| Formula | Space group | System | Functional | Remark | Substitution energy [eV] |
|---|---|---|---|---|---|
| Ga3AlN4 | P3m1 | P at the N position (PN) (site 1 of 4), 1 in every 16 substituted | GGA-PBE | doubtful: it includes the strain energy of another functional's geometry | 2.80 |
| Mg3F2Br4 | I4/mmm | S at the Br position (SBr), 1 in every 16 substituted | GGA-PBEsol | - | 2.28 |
| Co2NiSi6 | P-3m1 | Zn at the Si position (ZnSi) (next to 4 Co), 1 in every 24 substituted | GGA-PBE | doubtful | 1.19 |
| LiFeP | P4/nmm | Pt substituting for Fe, 1 in 8 | r2SCAN+rVV10 | doubtful: it includes the strain energy of another functional's geometry | -0.58 |
| iron triantimonide skutterudite | - | Ni at the Fe position (NiFe), 1 in every 8 substituted | SevenNet-0 (machine-learned potential) | - | -0.38 |
| Sn2GeSeTe2 | P3m1 | Bi at the Te position (BiTe) (6-fold site), 1 in every 8 substituted | GGA-PBEsol | - | 0.90 |
| Ge3Si3C2 | P3m1 | Al at the Si position (AlSi) (site 2 of 3), 1 in every 12 substituted | LDA | doubtful: it includes the strain energy of another functional's geometry | -1.47 |
| In4SbP3 | P-43m | S at the P position (SP), 1 in every 12 substituted | LDA | doubtful: it includes the strain energy of another functional's geometry | -0.40 |
| Zn4SnSiO8 | F-43m | H at the O position (HO) (1-fold site), 1 in every 32 substituted | r²SCAN | - | 4.81 |
| AuZnGa | P31m | In at the Au position (InAu) (next to 6 Ga and 3 Zn), 1 in every 9 substituted | optB88-vdW | doubtful: it includes the strain energy of another functional's geometry | 1.30 |
| PdAu | R-3m | Pt substituting for Au, under -0.5% of biaxial strain in the (0001) plane ({111} on the underlying cubic axes), 1 in 16 | PW91 | doubtful: it includes the strain energy of another functional's geometry | 0.31 |
| wurtzite cadmium monosulfide | - | Bi at the S position (BiS), 1 in every 18 substituted | AM05 | doubtful: it includes the strain energy of another functional's geometry | 2.93 |
| LaYAl2O6 | R32 | Sr substituting for Y, 1 in 4 | PET-OMat-S (machine-learned potential) | - | 2.31 |
| In3As2Sb | P1 | Zn at the In position (ZnIn) (site 4 of 6), 1 in every 12 substituted | GGA-PBEsol | - | 0.34 |
| InAlSb2 | R3m | Sn substituting for Sb (next to 3 Al and 1 In), 1 in 14 | GGA-PBEsol | doubtful | 0.73 |
| TiTaNb2N4 | P3m1 | Sb at the Ta position (SbTa), 1 in every 4 substituted | GGA-PBEsol | - | 6.26 |